compound, system, functional, remark, result
V_O–2H complex near the interface of a-HfO2 on a-InGaZn4O7, 1.8 Å into the amorphous InGaZn4O7 from interface 1, HSE06, one site in one model; its depth differs with its charge, integrated spin density in charge state +2 0.00 μ_B
interstitial H near the interface of SiO2 on Si(110), "7.5 Å into the Si from interface 2, bonded to 2 Si at charge +1, bonded to 1 Si at charge -1", HSE06, one site in one model, "integrated spin density in charge state 0 1 μ_B; nearest-neighbor distance of the H atom, to Si, charge state 0 1.614 Å; intrinsic atomic orbital (IAO) partial charge of H in charge state 0 -0.11 e; highest Hirshfeld atomic spin density, on Si, q = 0 0.21 μ_B"
O interstitial near the SiO2/Si3N4 interface, "1.9 Å into the amorphous SiO2 from interface 1, bonded to 2 Si at charge +2, bonded to 2 Si at charge -2", HSE06, one site in one model; the defect moves or rebonds away from this site, "integrated spin density in charge state +1 1 μ_B; nearest-neighbor distance of the O atom, to Si, charge state +1 1.609 Å; intrinsic atomic orbital (IAO) partial charge of O in charge state +1 -0.92 e; highest Hirshfeld atomic spin density, on N, q = +1 0.49 μ_B"
a Si dangling bond (backed by two Si and one O) near the interface of La-doped HfO2/SiO2 on Si(001), "0.5 Å into the Si from interface 1, the upper (001) face of Si against SiO2", HSE06, one site in one model, "integrated spin density in charge state +1 0.00 μ_B; nearest-neighbor distance of the Si atom, to O, charge state +1 1.607 Å; intrinsic atomic orbital (IAO) partial charge of Si in charge state +1 0.86 e"
"Si vacancy near the SiO2/4H-SiC interface, with SiO2 on both polar faces", "6.4 Å into the 4H-SiC from interface 2, the C face, (000-1), of 4H-SiC against SiO2, at a site bonded to 4 C", HSE06, one site in one model, "integrated spin density in charge state -1 3 μ_B; shortest C–C internuclear distance across the vacancy with defect charge q = -1 3.31 Å; highest Hirshfeld atomic spin density, on C, q = -1 0.49 μ_B"
H interstitial near the amorphous HfO2/amorphous SiO2 interface, "2.1 Å into the amorphous SiO2 from interface 1, bonded to 1 O at charge +1, bonded to 1 Hf + 1 Si at charge -1", HSE06, one site in one model; its depth differs with its charge, "integrated spin density in charge state -1 0.00 μ_B; nearest-neighbor distance of the H atom, to Si, charge state -1 1.595 Å; intrinsic atomic orbital (IAO) partial charge of H in charge state -1 -0.22 e"
"near-interface O vacancy with 2 N substituted for 2 O beside it, for amorphous Al2O3 on amorphous InGaZnO4", 0.2 Å into the amorphous InGaZnO4 from interface 1, HSE06, one site in one model; the defect moves or rebonds away from this site, "integrated spin density in charge state +3 1 μ_B; highest Hirshfeld atomic spin density, on N, q = +3 0.42 μ_B"
"missing In atom with H added, near the boundary of amorphous Al2O3 on amorphous In3GaZn2O8", 2.3 Å into the amorphous In3GaZn2O8 from interface 1, HSE06, one site in one model; the defect moves or rebonds away from this site, "integrated spin density in charge state +2 0.00 μ_B; nearest-neighbor distance of the H atom, to O, charge state +2 0.972 Å; intrinsic atomic orbital (IAO) partial charge of H in charge state +2 0.39 e"